Relaxed structures from a DFT study of Cl on Se's site next to In on Zn's site in ZnSe (F-43m)

They can include metastable forms, forms that only their symmetry keeps from distorting, and reference structures, such as a clean host or a free molecule. Many lattices were held, and may come from another functional. Learned potentials proposed many of the starting structures, and made any amorphous part.

A supercell with the defect (1 Cl, 1 In, 31 Se and 31 Zn atoms), relaxed in r2SCAN:
64
Lattice="0 11.333 0 -11.333 0 0 0 0 11.333" pbc="T T T"
Zn -2.831 2.88 0
Zn -8.493 8.506 0.008
In -2.102 8.259 0.718
Se -9.821 1.525 1.436
Se -4.334 1.52 1.388
Se -7.082 4.277 1.416
Se -1.414 4.289 1.414
Se -9.857 7.004 1.366
Se -7.08 9.928 1.407
Se -4.356 6.975 1.499
Cl -1.357 10.928 1.491
Zn -0.183 8.268 2.648
Zn -11.331 2.882 2.834
Zn -5.693 8.51 2.838
Zn -8.551 11.282 2.833
Zn -5.754 2.842 2.859
Zn -2.917 5.581 2.917
Zn -8.471 5.668 2.857
Zn -3.009 0.339 3.011
Se -10.058 9.825 4.107
Se -4.219 9.941 4.214
Se -7.115 1.363 4.255
Se -1.392 1.53 4.341
Se -4.311 4.188 4.325
Se -9.892 4.266 4.268
Se -1.466 7.01 4.306
Se -7.091 7.111 4.271
Zn -8.554 8.545 5.612
Zn -0.007 11.281 5.619
Zn -8.5 2.806 5.67
Zn -11.309 5.667 5.695
Zn -5.693 5.686 5.695
Zn -2.828 8.51 5.675
Zn -5.677 11.304 5.679
Zn -2.858 2.84 5.768
Se -9.912 1.362 7.049
Se -4.253 1.36 7.117
Se -7.082 4.229 7.082
Se -1.414 4.277 7.085
Se -9.89 7.11 7.068
Se -4.269 7.122 7.081
Se -7.077 9.884 7.093
Se -1.424 9.927 7.087
Zn -11.307 2.841 8.418
Zn -5.672 2.799 8.496
Zn -8.472 5.689 8.476
Zn -2.881 5.662 8.458
Zn -11.33 8.504 8.473
Zn -8.496 11.305 8.496
Zn -5.574 8.565 8.593
Zn -2.871 11.264 8.581
Se -1.438 1.513 9.831
Se -1.33 6.962 9.801
Se -7.045 1.358 9.909
Se -9.836 4.188 9.851
Se -4.272 4.259 9.89
Se -7.078 7.122 9.894
Se -9.954 9.934 9.948
Se -4.072 9.8 10.099
Zn -11.165 0.324 11.17
Zn -8.401 2.837 11.305
Zn -11.249 5.574 11.252
Zn -5.706 5.662 11.289
Zn -5.592 11.264 11.305

A supercell with the defect (1 Cl, 1 In, 31 Se and 31 Zn atoms), relaxed in HSE06:
64
Lattice="0 11.333 0 -11.333 0 0 0 0 11.333" pbc="T T T"
Zn -2.827 2.878 0.001
Zn -8.486 8.504 0.01
In -2.11 8.245 0.701
Se -9.822 1.524 1.434
Se -4.332 1.517 1.387
Se -7.081 4.278 1.417
Se -1.418 4.294 1.413
Se -9.862 7.01 1.365
Se -7.079 9.931 1.41
Se -4.356 6.984 1.49
Cl -1.34 10.915 1.512
Zn -0.179 8.289 2.647
Zn -11.331 2.884 2.828
Zn -5.688 8.52 2.84
Zn -8.552 11.285 2.833
Zn -5.75 2.844 2.86
Zn -2.918 5.591 2.913
Zn -8.474 5.671 2.855
Zn -3.006 0.338 3.011
Se -10.059 9.828 4.109
Se -4.219 9.946 4.221
Se -7.116 1.364 4.255
Se -1.392 1.534 4.342
Se -4.31 4.192 4.324
Se -9.895 4.266 4.266
Se -1.466 7.021 4.299
Se -7.092 7.117 4.265
Zn -8.555 8.547 5.612
Zn -0.012 11.283 5.62
Zn -8.504 2.806 5.669
Zn -11.314 5.67 5.687
Zn -5.697 5.691 5.689
Zn -2.826 8.515 5.678
Zn -5.683 11.305 5.684
Zn -2.861 2.842 5.77
Se -9.914 1.361 7.051
Se -4.253 1.356 7.12
Se -7.083 4.23 7.079
Se -1.413 4.277 7.084
Se -9.893 7.11 7.066
Se -4.272 7.123 7.078
Se -7.076 9.88 7.098
Se -1.422 9.928 7.093
Zn -11.308 2.841 8.422
Zn -5.677 2.797 8.492
Zn -8.474 5.689 8.473
Zn -2.888 5.656 8.454
Zn -11.328 8.504 8.476
Zn -8.495 11.304 8.495
Zn -5.57 8.563 8.599
Zn -2.871 11.26 8.586
Se -1.438 1.507 9.836
Se -1.339 6.962 9.798
Se -7.044 1.353 9.911
Se -9.837 4.189 9.853
Se -4.272 4.25 9.889
Se -7.077 7.117 9.894
Se -9.949 9.929 9.949
Se -4.06 9.787 10.11
Zn -11.167 0.313 11.174
Zn -8.397 2.838 11.306
Zn -11.253 5.58 11.251
Zn -5.701 5.657 11.286
Zn -5.586 11.259 11.304

A supercell with the defect (1 Cl, 1 In, 31 Se and 31 Zn atoms), relaxed in PBEsol:
64
Lattice="0 11.333 0 -11.333 0 0 0 0 11.333" pbc="T T T"
Zn -2.831 2.879 -0.001
Zn -8.487 8.507 0.007
In -2.064 8.224 0.744
Se -9.828 1.523 1.432
Se -4.327 1.508 1.38
Se -7.081 4.272 1.417
Se -1.42 4.295 1.412
Se -9.86 7.006 1.362
Se -7.079 9.933 1.404
Se -4.368 6.986 1.49
Cl -1.322 10.879 1.537
Zn -0.128 8.272 2.704
Zn 0 2.885 2.829
Zn -5.692 8.52 2.842
Zn -8.546 11.29 2.825
Zn -5.74 2.838 2.855
Zn -2.925 5.597 2.903
Zn -8.47 5.668 2.853
Zn -3.003 0.329 3.002
Se -10.043 9.837 4.12
Se -4.224 9.947 4.223
Se -7.116 1.37 4.25
Se -1.394 1.532 4.334
Se -4.307 4.194 4.318
Se -9.897 4.269 4.264
Se -1.471 7.015 4.305
Se -7.092 7.115 4.265
Zn -8.547 8.542 5.618
Zn -0.017 11.287 5.622
Zn -8.506 2.809 5.667
Zn -11.316 5.662 5.696
Zn -5.693 5.689 5.686
Zn -2.831 8.518 5.682
Zn -5.686 11.31 5.682
Zn -2.858 2.843 5.762
Se -9.917 1.366 7.048
Se -4.257 1.368 7.112
Se -7.084 4.234 7.073
Se -1.412 4.267 7.089
Se -9.892 7.109 7.063
Se -4.271 7.12 7.078
Se -7.083 9.888 7.095
Se -1.421 9.929 7.093
Zn -11.31 2.831 8.435
Zn -5.678 2.805 8.49
Zn -8.477 5.687 8.472
Zn -2.881 5.655 8.453
Zn -11.323 8.505 8.475
Zn -8.5 11.312 8.495
Zn -5.581 8.565 8.587
Zn -2.886 11.264 8.574
Se -1.446 1.498 9.841
Se -1.329 6.96 9.789
Se -7.05 1.365 9.907
Se -9.839 4.19 9.853
Se -4.272 4.256 9.888
Se -7.08 7.116 9.89
Se -9.948 9.935 9.947
Se -4.083 9.796 10.086
Zn -11.182 0.304 11.184
Zn -11.26 5.577 11.248
Zn -8.406 2.838 11.306
Zn -5.708 5.656 11.288
Zn -5.596 11.264 11.289

A supercell with the defect (1 Cl, 1 In, 31 Se and 31 Zn atoms), relaxed in RPBE:
64
Lattice="0 11.333 0 -11.333 0 0 0 0 11.333" pbc="T T T"
Zn -2.822 2.879 0.003
Zn -8.491 8.506 0.015
In -2.101 8.276 0.704
Se -9.811 1.538 1.435
Se -4.331 1.514 1.379
Se -7.078 4.285 1.42
Se -1.42 4.303 1.409
Se -9.874 7.015 1.365
Se -7.083 9.938 1.407
Se -4.366 6.988 1.474
Cl -1.295 10.912 1.564
Zn -0.18 8.317 2.652
Zn -0.004 2.888 2.823
Zn -5.693 8.516 2.83
Zn -8.555 11.29 2.836
Zn -5.75 2.842 2.862
Zn -2.932 5.598 2.902
Zn -8.481 5.677 2.856
Zn -3.018 0.346 3.026
Se -10.056 9.829 4.11
Se -4.222 9.937 4.214
Se -7.112 1.361 4.257
Se -1.391 1.545 4.348
Se -4.308 4.19 4.325
Se -9.895 4.265 4.265
Se -1.468 7.023 4.289
Se -7.094 7.12 4.264
Zn -8.55 8.556 5.613
Zn -0.014 11.283 5.616
Zn -8.504 2.806 5.67
Zn -11.313 5.672 5.683
Zn -5.7 5.69 5.685
Zn -2.827 8.511 5.673
Zn -5.681 11.295 5.683
Zn -2.863 2.845 5.785
Se -9.91 1.353 7.048
Se -4.253 1.347 7.124
Se -7.084 4.23 7.078
Se -1.407 4.28 7.09
Se -9.893 7.115 7.059
Se -4.276 7.125 7.075
Se -7.07 9.875 7.106
Se -1.428 9.931 7.086
Zn -11.302 2.833 8.423
Zn -2.898 5.653 8.45
Zn -5.682 2.791 8.49
Zn -8.478 5.693 8.467
Zn -0.007 8.499 8.468
Zn -8.503 11.291 8.502
Zn -5.559 8.566 8.607
Zn -2.878 11.247 8.593
Se -1.442 1.5 9.836
Se -9.83 4.186 9.85
Se -1.347 6.958 9.788
Se -7.039 1.339 9.911
Se -4.275 4.243 9.886
Se -7.083 7.125 9.889
Se -9.961 9.918 9.949
Se -4.037 9.763 10.132
Zn -11.155 0.317 11.172
Zn -11.256 5.58 11.24
Zn -8.381 2.84 11.3
Zn -5.708 5.656 11.272
Zn -5.576 11.246 11.299
